| compound | space group | case | theory | remark | result |
|---|---|---|---|---|---|
| Co1 Se1 | P63/mmc, hexagonal | - | DFT-LDA | - | D(E) averaged from about 0.2 eV below to about 0.2 eV above EF 0.883 states/eV per atom; mean Fermi velocity ⟨vF⟩ 3.295 10⁵ m/s |
| Ba1 K2 S2 | P-3m1, trigonal | +0.5% axial strain in the [11-20] direction | WC | doubtful | directionally averaged hole effective mass (harmonic mean) 2.496 mₑ |